First-principles data

Crystal, Space group, Theory, Result
monoclinic Ba₃Ir₂Ga, No. 14, r2SCAN, nearest neighbours (Ir–Ga) 2.42 Å; nearest neighbours (Ba–Ir) 3.03 Å
orthorhombic Mn₆Co₅Ir, No. 71, r2SCAN, "electrons per atom (filled shells, Mn 3d) 5.7; band centre from the Fermi level (filled shells, Mn 3d) -2.16 eV; electrons per atom (filled shells, Co 3d) 7.9; band centre from the Fermi level (filled shells, Co 3d) -1.78 eV; electrons per atom (filled shells, Ir 5d) 8.0; band centre from the Fermi level (filled shells, Ir 5d) -3.40 eV"
monoclinic C₁₄H₁₂O₈SZn, No. 13, r2SCAN+rVV10, energy of formation -0.5 eV/atom
Rb2AgVS4, Fddd, r2SCAN+SOC, valence spin splitting 0.00 meV; valence spin splitting coefficient α 0.00 eV Å; conduction spin splitting 0.00 meV; conduction spin splitting coefficient α 0.00 eV Å
monoclinic Ga₄GeS₇, No. 7, r2SCAN, energy of formation -0.7 eV/atom
ZrTi6Bi6, P6/mmm, r2SCAN, resistivity times mean free path along worst axis 26.9 ×10⁻¹⁶ Ω m²
tetragonal TiRuRhZn, No. 99, r2SCAN, volume 14 Å³/atom
hexagonal Lu₆Co₃₀P₁₉, No. 174, r2SCAN, "band centre from the Fermi level (filled shells, P 3p) -5.50 eV"
monoclinic BaCuCrTe₃, No. 11, r2SCAN+rVV10, electron mass (along b) 0.82 m_e; electron mass (at 2° from c) 1.8 m_e; electron mass (at 2° from the normal to the bc plane) 7.6 m_e
rhombohedral NiBO₃, No. 167, r2SCAN+U, calculated whole band gap of the insulating spin 3.08 eV
triclinic C₂₆H₂₄Br₂CuN₄O₈, No. 2, r2SCAN+rVV10, nearest neighbours (H–O) 0.97 Å; nearest neighbours (N–H) 1.02 Å; nearest neighbours (H–C) 1.08 Å; nearest neighbours (C–O) 1.25 Å; nearest neighbours (N–C) 1.33 Å; nearest neighbours (C–C) 1.39 Å
hexagonal Sc₆MnIn₂, No. 189, r2SCAN, site moments (Mn) -3.65 μB; site moments (In) -0.05 μB
rhombohedral Sr₂Rh₂Cu₁₅, No. 166, r2SCAN, volume 14 Å³/atom
hexagonal La₃AgAl₃Sn₂, No. 189, r2SCAN, states at the Fermi level per eV per atom of its element (La 5d) 0.64; states at the Fermi level per eV per atom of its element (La 4f) 0.075; states at the Fermi level per eV per atom of its element (Ag 4d) 0.11; states at the Fermi level per eV per atom of its element (Al 3p) 0.25; states at the Fermi level per eV per atom of its element (Sn 5s) 0.017; states at the Fermi level per eV per atom of its element (Sn 5p) 0.29
tetragonal TlLaCu₂F₈, No. 97, r2SCAN, electron mass (in the ab plane) 14 m_e; electron mass (along c) 5.6 m_e
tetragonal VMo₅Si₂, No. 115, r2SCAN, colour CIELAB (L*) 82; colour CIELAB (a*) 0.00; colour CIELAB (b*) 2; colour CIELAB (C*) 2
monoclinic Na₂LiBO₃, No. 5, r2SCAN shifted to the HSE06 gap, onset of direct absorption at 1 per μm 6.24 eV; calculated onset above band gap 0.80 eV; onset of direct absorption at 10 per μm 7.27 eV; direct absorption at 589 nm 0.00 per μm; efficiency of an ideal solar cell 0.5 μm thick by direct absorption 0.0 %
triclinic Fe₇Ni₅P₄, No. 1, r2SCAN, resistivity times mean free path along worst axis 33.0 ×10⁻¹⁶ Ω m²; spin polarisation of current 62 %
Fr2AgIrF6, Fm-3m, r2SCAN shifted to the HSE06 gap, onset of direct absorption at 10 per μm 5.60 eV; direct absorption at 589 nm 0.00 per μm; efficiency of an ideal solar cell 0.5 μm thick by direct absorption 0.0 %
monoclinic C₁₃H₁₆S₅, No. 4, r2SCAN+rVV10, distance to the next valence band 0.00 eV
rhombohedral Ag₆CrF₁₂, No. 148, r2SCAN, states at the Fermi level 0.28 per eV per atom
Fr2NaAcI6, Fm-3m, r2SCAN+rVV10, "electrons per atom (filled shells, Ac 6d) 1.9; electrons per atom (filled shells, Ac 5f) 0.5; band centre from the valence band top (filled shells, Ac 5f) -1.47 eV; electrons per atom (filled shells, I 5p) 5.5; band centre from the valence band top (filled shells, I 5p) -0.99 eV"
SnMo₆S₈ Chevrel phase, -, r2SCAN, "band centre from the Fermi level (filled shells, S 3p) -3.74 eV"
monoclinic K₂Pb₃Br₈, No. 12, r2SCAN+rVV10 shifted to the HSE06 gap, onset of direct absorption at 1 per μm 4.16 eV; calculated onset above band gap 0.32 eV; onset of direct absorption at 10 per μm 4.70 eV; direct absorption at 589 nm 0.00 per μm; efficiency of an ideal solar cell 0.5 μm thick by direct absorption 0.0 %